{"compound": "clean TiN(100)", "system": "reaction [C4H10N]* + Ru(tmm)(CO)3 → [C4H10N]Ru(tmm)(CO)2* + CO (Ru(tmm)(CO)3 = tricarbonyl(trimethylenemethane)ruthenium) at a full inhibitor layer of butylamine (bound by BuNH2 → C4H10N* + ½ H2; 5.6 per nm²), less one molecule per cell,, supercell area 1.78 nm², p_gas = 10 Pa", "method": "transition-state theory on optB88-vdW//r2SCAN+rVV10", "remark": "not checked against measurements; a higher saddle may lie on the way; a spectator ligand has slipped on or left its metal; an unconfirmed saddle; with estimated vibrations", "log10 of the reverse rate constant in s⁻¹ (250 °C)": 10.0, "log10 of the reaction probability per collision (250 °C)": -21.8}
{"compound": "second intermediate in the aqueous cleavage of the Si-Si bond of Si(SiH3)(OH)2-SiH3 (a cluster model of silicon) by F⁻", "system": "3 further explicit waters, etchant at 1 mol/L, associative path; at this point: with the bond broken and a new group on the center", "method": "ωB97M-V/SMD//B3LYP-D4", "intrinsic atomic orbital charge on the central Si [e]": 1.59, "intrinsic atomic orbital charge on the leaving Si [e]": -0.24, "Si-F Wiberg bond order (new bond)": 0.60}
{"compound": "SiO₂ (amorphous, surface OH: 4.1 nm⁻²)", "system": "band of the Si-O stretch of O bonded to Mo and Si (mixed with the symmetric Mo-O stretch of O bonded to Mo and Si; one mode per cell) at the reacting site after the step O-H* + O-MoCl4* → (O)2MoCl3* + HCl (earlier: MoCl5 binds at O-H and loses Cl as HCl), 1.5 nm² surface cell", "method": "GGA-PBEsol", "remark": "not checked against measurements; one small patch, and a learned potential made the glass; the product may have lower forms", "infrared intensity (per cell, field normal to the surface) [km/mol]": 470}
{"compound": "bare WC(0001), ending in W", "system": "reaction H2 → H* + H*, surface cell area 0.88 nm²", "method": "RPBE//r2SCAN+rVV10", "remark": "r2SCAN+rVV10 missed its lab check on barriers", "activation barrier (from the adsorbed state) [eV]": 0.21, "transition-state energy (relative to the separated reactants) [eV]": -0.02}